Calculated properties

[PBEsol] cubic intermetallic Mg₂ScAg [F4̄3m, no. 216] (remark: without LO-TO splitting): highest zone-center phonon frequency = 275 cm-1
[LDA] tetragonal intermetallic Co₃TlAl₂ [P4/mmm, no. 123]: elastic constant C33 = 264.3 GPa, elastic constant C44 = 92.86 GPa, Poisson's ratio (Hill average) = 0.288, longitudinal speed of sound in a polycrystal = 5.585 km/s, transverse speed of sound in a polycrystal = 3.047 km/s, elastic Debye temperature = 437.4 K
[r²SCAN] trigonal KNaTeCl₆ [P312, no. 149] (remark: doubtful): mean electron effective mass = 1.75 m_e
[LDA] CdGa2Se4 [P-42m]: lowest optical phonon at the zone centre (negative if imaginary) = 59.82 cm⁻¹
[r²SCAN] tetragonal HgCaC₄N₄S₄ [I4̄, no. 82]: lowest optical phonon at the zone centre (negative if imaginary) = -63.06 cm⁻¹, mean electronic relative permittivity = 3.445, long-wavelength refractive index (mean over directions) = 1.856, birefringence (extraordinary less ordinary index) = -0.221
[HSE06] Sn5C [P-6m2]: density of states within about 0.4 eV of the Fermi level = 0.242 states/eV per atom
[MACE-MPA-0 (machine-learned potential)] orthorhombic GeSi₇ [Pmm2, no. 25], +1% uniaxial strain along [001]: volume = 20.8 Å³/atom
[rev-vdW-DF2] monoclinic SnTeS₄ [P2/m, no. 10] (remark: without LO-TO splitting): highest zone-center phonon frequency = 317 cm-1
[DD-r²SCANH] cuprite (Cu₂O): theoretical smallest direct gap = 1.796 eV; vs expt.: band gap 2.1 eV (direct)
[rSCAN] tetragonal NaTlTe₂ (sodium thallium telluride) [P4̄m2, no. 115]: theoretical band gap = 0.30 eV
[SCAN] tetragonal Zn₃SnSeTe₃ [P4/mmm, no. 123]: density of states within about 0.2 eV of the Fermi level = 0.213 states/eV per atom
[PBEsol] orthorhombic Sr₄Li₃AgAs₄ (strontium lithium silver arsenide) [Imm2, no. 44]: formation energy = -0.98 eV/atom
[PBEsol] cubic intermetallic PtAg₃ [Pm3̄m, no. 221], +2% biaxial strain in the (111) plane: theoretical band gap = 0.00 eV
[rVV10] trigonal ZrNb₂ReS₈ (zirconium niobium rhenium sulfide) [P3m1, no. 156], -0.8% biaxial strain in the (0001) plane: energy relative to the unstrained cell = 1.885 meV/atom, mean in-plane stress, positive in tension = -1.727 GPa
[PET-OMat-S (machine-learned potential)] orthorhombic Hg₄BeSe₂Te₃ [Imm2, no. 44] (remark: without LO-TO splitting): highest zone-center phonon frequency = 406 cm-1
[MN12-SX] hexagonal HfB₂, +3% uniaxial strain along [11-20], other dimensions held: theoretical band gap = 0.00 eV; vs expt.: unstrained HfB2 (P6/mmm): band gap 0 eV (a metal, no gap)